First-principles data

[PBEsol+D3(BJ)] black P (space group Cmce): DOS near EF (about ±0.4 eV) = 0.081 states/eV per atom
[mBEEF] Y3ScS4 (space group Pm-3m): DOS near EF (about ±0.4 eV) = 0.489 states/eV per atom, alloy formation enthalpy from the Fm-3m parent compounds ScS and YS = 21.91 meV/atom
[HSE06] MnAl2 (space group P4/mmm): DOS near EF (about ±0.4 eV) = 0.345 states/eV per atom, spin polarisation of the electronic states near the Fermi level = -17.25 %, largest atomic spin magnetic moment = 3.587 μB
[HSE12] YGe (space group P21/m): DOS near EF (about ±0.4 eV) = 0.370 states/eV per atom, maximum zone-centre phonon frequency ω_max of the modelled cell = 215.6 cm^-1
[vdW-DF] SrCo3AlGa (space group P63/mmc): DOS near EF (about ±0.4 eV) = 1.181 states/eV per atom, spin polarisation of the electronic states near the Fermi level = -54.47 %, largest atomic spin magnetic moment = 0.749 μB
[HSE12s] In2CuGa3O6 (space group C2/m): DOS near EF (about ±0.4 eV) = 0.167 states/eV per atom, alloy formation enthalpy from the R-3m parent compounds CuGaO2 and InGaO2 = 126.0 meV/atom
[LDA] Mn2OsC6As6 (space group P-31m): DOS near EF (about ±0.4 eV) = 0.388 states/eV per atom, spin polarisation of the electronic states near the Fermi level = -29.95 %, largest atomic spin magnetic moment = 3.955 μB
[LDA] HfZrSb (space group C2/c): DOS near EF (about ±0.4 eV) = 0.689 states/eV per atom
[r2SCAN] YAg4Zn2 (space group I4/mmm): DOS near EF (about ±0.4 eV) = 0.415 states/eV per atom, maximum zone-centre phonon frequency ω_max of the modelled cell = 199.1 cm^-1
[PBEsol] WCoPtNi (space group P-1) (remark: doubtful: it relaxed to a cell whose proportions differ from the given one's by over 8%): DOS near EF (about ±0.4 eV) = 1.167 states/eV per atom, maximum zone-centre phonon frequency ω_max of the modelled cell = 244.3 cm^-1
[SCAN] HfW2N3 (space group R32): DOS near EF (about ±0.4 eV) = 0.347 states/eV per atom
[HSE06] Ga4Bi3Sb (space group P-43m): DOS near EF (about ±0.4 eV) = 0.040 states/eV per atom
[PBEsol] Hf2ZrTi3N6 (space group C2/m): DOS near EF (about ±0.4 eV) = 0.381 states/eV per atom
[r2SCAN] Zr6NiGa2 (space group P-62m): DOS near EF (about ±0.4 eV) = 1.027 states/eV per atom, maximum zone-centre phonon frequency ω_max of the modelled cell = 218.0 cm^-1
[PBEsol] Zr2TaRh (space group Cmmm): DOS near EF (about ±0.4 eV) = 0.888 states/eV per atom
[vdW-DF-cx] RbF2 (space group I4/mmm) (remark: doubtful: the average over energy may be far from the value at the Fermi level itself, and can even change the other way): DOS near EF (about ±0.4 eV) = 0.898 states/eV per atom
[MS-B86bl] AuCu4In2Sn (space group Pmm2): DOS near EF (about ±0.4 eV) = 0.370 states/eV per atom
[AM05] TiRu5 (space group Amm2): DOS near EF (about ±0.4 eV) = 1.118 states/eV per atom
[r2SCAN+rVV10] GaB2N2Sb (space group P3m1): DOS near EF (about ±0.4 eV) = 0.146 states/eV per atom
[rev-vdW-DF2] Sc6SnSi2Te3 (space group C2/m): DOS near EF (about ±0.4 eV) = 0.303 states/eV per atom
[r2SCAN] V5Cr3 (space group R32): DOS near EF (about ±0.4 eV) = 1.083 states/eV per atom, maximum zone-centre phonon frequency ω_max of the modelled cell = 318.9 cm^-1, ΔH_mix from the Pm-3n end members Cr and V = -5.916 meV/atom
[optB86b-vdW] MgHfZrIn3 (space group I4/mmm): DOS near EF (about ±0.4 eV) = 0.565 states/eV per atom
[r2SCAN] Sc3HfAl8 (space group P3m1): DOS near EF (about ±0.4 eV) = 0.494 states/eV per atom
[r2SCAN] AgMg4Zn (space group Cmmm): DOS near EF (about ±0.4 eV) = 0.309 states/eV per atom, maximum zone-centre phonon frequency ω_max of the modelled cell = 256.2 cm^-1